Calculated properties

bilayer of BiTeI (Te-Bi-I from the bottom) on BiTeI (I-Bi-Te from the bottom) in AcB AcB stacking, site letters run upward through the stack, cations lowercase and anions uppercase by optB86b-vdW (remark: not checked against measurements; sensitive to the choice of valence shells) → energy of this stacking minus that of AcB CbA stacking -30.52 meV per unit cell, vertical distance between the nearest atomic planes of adjacent layers 2.943 angstrom